compound	space group	system	functional	remark	highest phonon wavenumber at q = 0 (without LO–TO splitting) [cm-1]
AsB₂GaSb₂	Imm2, No. 44	-	GGA-PBEsol	without LO-TO splitting	619
CdHg₂Te₅Zn₂	Imm2, No. 44	+0.75% uniaxial strain parallel to [100]	PET-OMAD-S+D3(BJ) (machine-learned potential)	without LO-TO splitting	190
HfMo₂N₃	P3̄m1, No. 164	-	SevenNet-l3i5 (machine-learned potential)	without LO-TO splitting	540
CHfNZr	P4/mmm, No. 123	-	GGA-PBEsol	without LO-TO splitting	549
O₄SiTi	I4₁md, No. 109	-	MACE-MPA-0+D3(BJ) (machine-learned potential)	without LO-TO splitting	881
AuBiSr	P6₃/mmc, No. 194	-0.5% (101̄0) biaxial strain	GGA-PBE	without LO-TO splitting	120
GaLu₂Mg	Fm3̄m, No. 225	-	MACE-MPA-0 (machine-learned potential)	without LO-TO splitting	199
C₅Si₄Zr	I4̄, No. 82	-	PET-MAD-S 1.6 (machine-learned potential)	without LO-TO splitting	823
BrCd₂Sb	R3̄m, No. 166	-	PET-OMat-S (machine-learned potential)	without LO-TO splitting	113
O₂PbTeTi	P4/mmm, No. 123	-	LDA	without LO-TO splitting	342
GaAlSb2	Pmc21	+3.6% shear strain between [100] and [010]	GGA-PBE	without LO-TO splitting	309
AlHf	P4/mmm, No. 123	with the lattice vectors of TiAl	PET-MAD-S 1.6 (machine-learned potential)	without LO-TO splitting	354